Crystal & Space group & System & Method & IP [eV] \\
\hline
Rb$_2$PBr$_5$ & - & film with its surfaces parallel to the (100) planes, ≈12-Å-thick layer, indices in the ordered crystal's lattice basis & HLE17 & 7.34 \\
MgTe & R-3m & sheet, 4 layers & rMS-RPBEl & 5.57 \\